- rock-salt GaTe (space group Fm-3m, No. 225), (110) face, d_slab = 8.2 Å: PBEsol surface energy 0.39 J m⁻²
- Lu2Pt (space group Pnma, No. 62), (010) face, d_slab = 6.9 Å: HSE06 (remark: doubtful: it includes the strain energy of another functional's geometry) surface energy 1.28 J m⁻²
- Pt5AgZn6 (space group Cmmm, No. 65), (010) face, d_slab = 6.0 Å: HSE06 (remark: doubtful: it includes the strain energy of another functional's geometry) surface energy 1.54 J m⁻²
- Ti3W4 (space group R-3m, No. 166), (0001) face, d_slab = 6.3 Å: HSE06 (remark: doubtful: it includes the strain energy of another functional's geometry) surface energy 3.61 J m⁻²